Calculated properties

Calculations on a two-dimensional crystal of ReMoS4 (-0.8% in-plane uniaxial strain perpendicular to the shortest lattice vector) with PBEsol yield a density of states within about 0.2 eV of the Fermi level of 0.503 states/eV per atom, an energy relative to the unstrained cell of 0.606 meV/atom and a uniaxial stress, positive in tension of -0.736 N/m.
Calculations on ZrTa2C3 (P-3m1) (under uniaxial strain of +2.4% in the [0001] direction, other dimensions fixed) with PBEsol yield a density of states within about 0.2 eV of the Fermi level of 0.297 states/eV per atom, an energy relative to the unstrained cell of 10.89 meV/atom and a uniaxial stress, positive in tension of 12.47 GPa.
With PBE, we obtain for ZrSi (Cmmm) a density of states within about 0.2 eV of the Fermi level of 0.456 states/eV per atom.
With r2SCAN, we obtain for ordered MnSb0.5As0.5 (P-6m2) a density of states within about 0.2 eV of the Fermi level of 0.491 states/eV per atom, a mean Fermi velocity of 4.838 10⁵ m/s, a spin polarisation near the Fermi level of 10.13 % and a largest spin moment on one atom of 3.361 μB.
With WC, we obtain for Pd a density of states within about 0.2 eV of the Fermi level of 2.129 states/eV per atom and a mean Fermi velocity of 2.991 10⁵ m/s.
With LDA, we obtain for InGaNAs (R3m) (-3% (0001) biaxial strain, out-of-plane dimension fixed) a density of states within about 0.2 eV of the Fermi level of 0.117 states/eV per atom.
Calculations on NbMoCo (Ima2) with r2SCAN yield a density of states within about 0.2 eV of the Fermi level of 1.003 states/eV per atom.
With revPBE, we obtain for ordered W0.8Mo0.2N (P-6m2) (+2% [0001] uniaxial strain) a density of states within about 0.2 eV of the Fermi level of 0.574 states/eV per atom.
With LDA, we obtain for Co2Ir (I4/mmm) (remark: not the ground state) a density of states within about 0.2 eV of the Fermi level of 1.433 states/eV per atom, a mean Fermi velocity of 3.034 10⁵ m/s, a spin polarisation near the Fermi level of -10.74 % and a largest spin moment on one atom of 1.567 μB.
Calculations on Mn4HgPb (P-6m2) with PBEsol yield a density of states within about 0.2 eV of the Fermi level of 0.895 states/eV per atom, a spin polarisation near the Fermi level of 16.19 % and a largest spin moment on one atom of 3.414 μB.
Calculations on PdCo3 (R-3m) with PBE yield a density of states within about 0.2 eV of the Fermi level of 1.171 states/eV per atom, a mean Fermi velocity of 2.847 10⁵ m/s, a spin polarisation near the Fermi level of -71.97 % and a largest spin moment on one atom of 1.774 μB.
With WC, we obtain for KNi2Se2 (I4/mmm) a density of states within about 0.2 eV of the Fermi level of 1.081 states/eV per atom.
Calculations on ordered Sn0.5Si0.5C (R3m) with PBE+D3 yield a density of states within about 0.2 eV of the Fermi level of 0.072 states/eV per atom, a shear modulus (Hill average) of 94.66 GPa, a Young's modulus (Hill average) of 229.4 GPa, an elastic constant C11 of 287.6 GPa, an elastic constant C12 of 55.85 GPa and an elastic constant C13 of 38.71 GPa.
Calculations on RhPtCuAl (F-43m) (at 3 GPa) with r2SCAN yield a density of states within about 0.2 eV of the Fermi level of 0.582 states/eV per atom and a mean Fermi velocity of 4.544 10⁵ m/s.
Calculations on ordered Sn0.25Ge0.75 (P3m1) (biaxially strained by +1.5% in the (11-20) plane) with LDA yield a density of states within about 0.2 eV of the Fermi level of 0.100 states/eV per atom, an energy relative to the unstrained cell of 4.365 meV/atom and a mean in-plane stress, positive in tension of 1.947 GPa.
With WC, we obtain for TiAl2 (Cmmm) (+2.25% uniaxial strain along [001]) a density of states within about 0.2 eV of the Fermi level of 0.438 states/eV per atom.
With LAK, we obtain for HfZr2N3 (P-3m1) a density of states within about 0.2 eV of the Fermi level of 0.295 states/eV per atom.
With PBEsol, we obtain for MoB2 (P6_3/mmc) (+4.5% (11-20) biaxial strain, out-of-plane dimension fixed) a density of states within about 0.2 eV of the Fermi level of 0.223 states/eV per atom, an energy relative to the unstrained cell of 84.28 meV/atom and a mean in-plane stress, positive in tension of 29.55 GPa.
Calculations on HfPtGe2 (Pmn2_1) (+2% (001) biaxial strain, out-of-plane dimension fixed) with PBE yield a density of states within about 0.2 eV of the Fermi level of 0.404 states/eV per atom, an energy relative to the unstrained cell of 11.45 meV/atom and a mean in-plane stress, positive in tension of 4.973 GPa.
With PBE+D3(BJ), we obtain for Ag3AuCu2Sn2 (Amm2) (-2.25% (001) biaxial strain, out-of-plane dimension fixed) a density of states within about 0.2 eV of the Fermi level of 0.254 states/eV per atom.
Calculations on VWN2Se2 (P4/mmm) (-3% biaxial strain in the (001) plane) with r2SCAN+rVV10 (remark: doubtful: the average over energy may be far from the value at the Fermi level itself, and can even change the other way) yield a density of states within about 0.2 eV of the Fermi level of 0.488 states/eV per atom and a spin polarisation near the Fermi level of 24.62 %.
With PBEsol, we obtain for ordered Ta0.25Nb0.75As0.25P0.75 (Pmm2) (-0.75% [100] uniaxial strain) (remark: doubtful) a density of states within about 0.2 eV of the Fermi level of 0.121 states/eV per atom.
Calculations on Fe2Pt2Cu3 (I4/mmm) (on the lattice of Fe2Pt2Ni3) with PBEsol yield a density of states within about 0.2 eV of the Fermi level of 0.550 states/eV per atom, a spin polarisation near the Fermi level of -32.57 % and a largest spin moment on one atom of 2.758 μB.
Calculations on CaY2CrO6 (R-3) with PBE yield a density of states within about 0.2 eV of the Fermi level of 0.564 states/eV per atom, a spin polarisation near the Fermi level of 100 % and a largest spin moment on one atom of 1.773 μB.